Simulation summary

Calculations on substitutional B at a Si site of the coincidence interface joining Si-terminated CoSi₂(111) to body-centred cubic Ta(110) (solute on the most compressed Si site, 1 solute per 1.22 nm², 5:8 surface-cell match, 24.7° rotation, Ta strained 0.5% and -1.5%) with r²SCAN (remark: not checked against measurements; an idealized interface, with no sites tried inside the Ta) yield a segregation energy relative to a substitutional site in bulk CoSi₂ (negative = favorable segregation) of -0.57 eV.
With r²SCAN, we obtain for Cu substituting for Si at the Σ9 (221)[1-10] symmetric tilt grain boundary in fluorite CoSi2 (one solute atom per 1.27 nm²) (remark: not checked against measurements) a segregation energy at the most stable site, relative to a substitutional site in bulk CoSi₂ (negative = favorable segregation) of -0.61 eV.